Crystal	Space group	Case	Theory	Remark	Calculated energy band gap [eV]
SbTeCl	-	nanosheet	HSE06 hybrid DFT	-	2.13
Mo4AgGeC2	P-6m2	-	HSE12s	-	0.00
Ga2Al4P5As	Cm	+3% biaxial strain in the (001) plane, other dimensions held	DFT (PBEsol)	-	1.33
HfTiCo2B6	C2/m	at 10 GPa	HSE06 hybrid DFT	-	0.00
TaTi2Mo13	P4/mmm	-	LDA (VWN)	-	0.00
Mn5Pt	Cmmm	+2.25% shear strain between [001] and [100]	HSE06 hybrid DFT	-	0.00
MgCd6ZnS8	P-42m	at 2 GPa	GW (G₀W₀@r²SCAN)	-	2.73
Cs2PtTe2	Immm	-	HSE06 hybrid DFT	-	1.75
Sn2Si4C5Ge	Pmm2	at 15 GPa	HSE06 hybrid DFT	-	0.00
In3GaTeSe3	Pm	Pm order with 33% unlike pairs	r²SCANh	doubtful	0.76
ordered HgSe0.8Te0.2	P3m1	-1% uniaxial strain along [0001]	r2SCAN meta-GGA	-	0.00
Ta2NbW5	Cmmm	-	HSE12s+SOC	-	0.00